| Crystal | Space group | System | Functional | Result |
|---|---|---|---|---|
| Mg3Be8Al6Ge2N16 | C2/m | - | r2SCAN | magnetic moment 0.0 μB/atom |
| Mg2S23Zn22(1 0 0) surface | Pm, monoclinic | - | r2SCAN | surface energy 0.6 J/m2 |
| tungsten dioxide(1 1 0) surface | P42/mnm, tetragonal | - | r²SCAN+U | surface energy 1.5 J/m2 |
| La4Na3Se8Tl | R-3m, rhombohedral | - | r²SCAN+rVV10 | binding energy of a hydrogen-like acceptor 29.8 meV; orbital radius of a hydrogen-like acceptor 16.2 Å; binding energy of a hydrogen-like donor 63.0 meV; orbital radius of a hydrogen-like donor 7.9 Å; static permittivity that screens a point charge 14.9 |
| Al8Ba3Sr | R3m, rhombohedral | - | r2SCAN | magnetic moment 0.0 μB/atom |
| SrAl3 | Cmcm | (100) surface | r2SCAN | surface energy 0.8 J/m2 |
| LuPtB3 | Cmcm | (131) surface | r2SCAN | adsorption energy of whole H2O in r2SCAN -1.01 eV |
| Ag6N5Ta12 | C2/m, monoclinic | - | PBEsol | bulk modulus 204 GPa |